amorphous InGaZnO4 (cooled at 270 K/ps), In atom (bonded to 5 O; 3.25 Å from the defect) at interstitial H (charge +1; as a hydroxyl; nearest metals Ga at 2.3 Å, Ga at 2.7 Å, Zn at 2.7 Å, In at 2.8 Å and Zn at 3.0 Å) | HSE06 on r²SCAN geometries (remark: such values missed their lab check, which had only other elements; a learned potential made the glass) | ¹¹⁵In quadrupole coupling C_Q (eQV_zz/h) 199 MHz